Computed values

TASK predicts that H_i near the a-Y2O3/a-SiO2 interface (depth of 1.3 Å in amorphous SiO2 from interface 1, 1 O neighbor(s) in charge state +1, 1 Si neighbor(s) in charge state -1) (remark: one site in one model; shallow levels aren't counted; includes a wider rearrangement of the stack) has a stable charge with the Fermi level at the VBM of amorphous Y2O3 of 1 e and a stable charge with the Fermi level at the CBM of amorphous Y2O3 of -1 e.